Calculations on NbCsB2O6 [Pmn21] with r²SCAN+rVV10 yield a lowest optical phonon frequency of 17 cm-1, a highest optical phonon frequency for q → 0 including the nonanalytic term of 1527 cm-1, a total bandwidth of hyperbolic dispersion of 723 cm-1 and a lowest polar transverse optical phonon frequency ω_TO of 43 cm-1.